Computed values

HSE gives Ca2PaRb3Se6 [C2/m] a calculated energy band gap of 3.07 eV.
r2SCAN+rVV10 predicts that K6O2BrCl [Cmmm] has a density-of-states mass of conduction electrons of 0.41 m_0, an effective density of states at the conduction band edge at 300 K of 6.6e+18 cm^-3, an energy separation to the next conduction band of 1.61 eV, a hole eff. mass of 2.0 m_0, a density of states effective mass of holes of 4.1 m_0 and a valence band effective density of states Nv at 300 K of 2.1e+20 cm^-3.
r²SCAN predicts that Au3Ga4IrSr2 [P-4m2] has an unscreened Drude plasma energy of 4.09 eV, a minimum principal-axis bare plasma energy ħω_p,min of 1.51 eV, a lowest plasmon energy ħω_pl of 12.11 eV, a localized surface plasmon resonance quality factor −ε1/ε2 at 633 nm of 0.79, a solar absorptance αs (opaque) of 33 % and a VLT (10 nm film) of 32 %.
r²SCAN gives MgZnMo2N4 [P-3m1] a Pugh's ratio B/G of 1.97, a longitudinal sound velocity of 7.89 km/s, a speed of sound (transverse waves) of 4.34 km/s, a mean sound velocity vm of 4.84 km/s, a TD of 672 K and a minimal lattice thermal conductivity (k_min) of 2.0 W/(m K).
r²SCAN predicts that AgAl2Cu3 [C2/c] has a lightness (L*) of 84, a CIE 1976 a* coordinate of 0.00, a CIELAB yellow-blue coordinate b* of 1 and a CIELAB chroma of 1.
r²SCAN predicts that CaPt2Sb2 [P21/m] has a DOS(EF) of 0.36 per eV per atom.
r2SCAN+rVV10 predicts that C13H14BrNO3S [P-1] has an avg. Bader vol. (C) of 10.7 Å³, an avg. Bader vol. (H) of 5.6 Å³, an avg. Bader vol. (O) of 17.2 Å³, an avg. Bader vol. (N) of 13.2 Å³, an avg. Bader vol. (S) of 5.0 Å³ and an avg. Bader vol. (Br) of 36.9 Å³.
r2SCAN+rVV10 predicts that CuSbSe2 [R3m] has a Cu-3d N(EF) per eV per Cu atom of 0.16, a Sb-5s N(EF) per eV per Sb atom of 0.008, a Sb-5p N(EF) per eV per Sb atom of 0.22 and a Se-4p N(EF) per eV per Se atom of 0.28.
r²SCAN gives Cu2GaZn8 [C2/m] a plasma frequency of 6.36 eV, a √⟨v_F²⟩ of 10.6 ×10⁵ m/s, a ρλ of 13.7 ×10⁻¹⁶ Ω m², a smallest principal plasma frequency of 6.08 eV, a largest intraband plasma frequency of 6.59 eV and a product of bulk resistivity and mean free path (ρ0λ) along the optimal axis of 13.3 ×10⁻¹⁶ Ω m².
r2SCAN+rVV10 predicts that C9H10Cl2CuN2 [P-1] has a G of 5.6 GPa, an E-modulus of 14.6 GPa, a lateral contraction ratio ν of 0.31, a theoretical density of 1.77 g/cc, a K of 12.9 GPa and an elastic anisotropy index Aᵁ of 2.8.
r²SCAN predicts that the 99Ru Mössbauer spectrum of GeRuV2 [Ama2] has a Ru isomer shift δ (vs. Ru metal) of -0.24 mm/s, an e²qQ for Ru of 0.45 mm/s, a principal EFG component Vzz at the Ru site of 5.76 ×10²¹ V/m² and an asymmetry parameter η of the Ru EFG tensor of 0.23.
r²SCAN predicts that AsGaPd2Sr [P4/nmm] has an unscreened Drude plasma energy of 4.77 eV, a minimum principal-axis bare plasma energy ħω_p,min of 4.21 eV, a lowest plasmon energy ħω_pl of 13.61 eV, a localized surface plasmon resonance quality factor −ε1/ε2 at 633 nm of 1.1, a solar absorptance αs (opaque) of 36 % and a VLT (10 nm film) of 51 %.